DFT results

compound, symmetry, case, functional, remark, "E_ads per N atom (vs. ½ N2, negative = exothermic, ZPE excluded) [eV]"
NbAs (niobium arsenide), I4_1md, "free-standing (100) nanofilm (thickness 0.69 nm), 4 atomic planes, ordered array of 2.4 N adatoms per nm² on the upper surface", DFT (r2SCAN), "not checked against measurements; magnetic here, unlike the bulk, perhaps spuriously; for the clean film: not relaxed again in its lowest spin state", -2.88
Au, Fm-3m, "free-standing 0.71 nm thick (111) film, 3 atomic layers, with 6.8 N atoms/nm² adsorbed in an ordered layer on the top face", DFT (r2SCAN), not checked against measurements; the adsorbed layer is unstable against desorbing as molecules, 2.73